Formula, Space group, Case, Theory, Remark, Surface formation energy [J m⁻²]
LaCu₂F₆ (110), "C2/m, #12", 14.7 Å thick, hybrid DFT (HSE06), doubtful: it includes the strain energy of another functional's geometry, 0.28
CoPt₄Ni (101), "P4/mmm, #123", 10.5 Å thick, DFT-PBEsol, -, 2.34
Ir5Rh4, I4/mmm, "(100) surface, 16.1 Å film", PET-MAD-S 1.6 (machine-learned potential), -, 2.62
FeAuZn, P4/nmm, "(101) surface, 11.3 Å film", r2SCAN+rVV10, doubtful: it includes the strain energy of another functional's geometry, 1.69
SrHg₂In₂ (100), "I4/mmm, #139", 9.1 Å thick, PET-OMat-S (machine-learned potential), -, 0.45
Hf₃Fe₂Cu (110), "P4/mmm, #123", 6.6 Å thick, DFT (r2SCAN), -, 2.19
MnCoSn₄ (100), "I422, #97", 9.6 Å thick, hybrid DFT (HSE06), doubtful: it includes the strain energy of another functional's geometry, 0.72
Mg₂Y₆C (001), "C2/m, #12", 22.7 Å thick, PET-OMat-S (machine-learned potential), -, 0.73